{"formula": "BeSnBi₂", "sg": "P1̄", "xc": "r²SCAN+rVV10", "magnetic moment per atom [Bohr magnetons per atom]": 0.00}
{"formula": "Sc2V3Sb4", "sg": "P63/mmc", "xc": "r²SCAN+rVV10", "density ρ [g cm⁻³]": 6.23, "formation energy ΔE_cp relative to the most competing phases [meV atom⁻¹]": 102, "cohesive energy of the solid [eV per atom]": 4.38, "DOS at E_F [per eV per atom]": 0.46}
{"formula": "Sc₂SnO₅", "sg": "Cmc2₁", "xc": "r²SCAN+rVV10", "mean atomic volume [Å^3/atom]": 13.2}
{"formula": "ZrMnB₄", "sg": "Pbam", "xc": "r2SCAN", "magnetic moment per atom [Bohr magnetons per atom]": 0.00}